Calculated properties

* CoF2 on the (0001) surface of cobalt: rev-vdW-DF2 shortest bond from adsorbate Co to surface Co 2.27 Å, shortest F–Co bond length between adsorbate and surface 2.06 Å, d(Co–F) in the adsorbate 1.84 Å